DFT results

PET-MAD-S 1.6 (machine-learned potential) gives Fr2Pd3Te4 in Fmmm a formation energy from the elements of -0.7 eV/atom. r2SCAN predicts that Al2SiSe in I-42d has a formation energy from the elements of -0.4 eV/atom. HSE06 gives Ag4CoIr3Te8 in R-3m (remark: doubtful: it includes the strain energy of another functional's geometry) a formation energy from the elements of -0.3 eV/atom. HSE06 predicts that CdSnGe2O6 in C2/c (remark: doubtful: it includes the strain energy of another functional's geometry) has a formation energy from the elements of -1.5 eV/atom.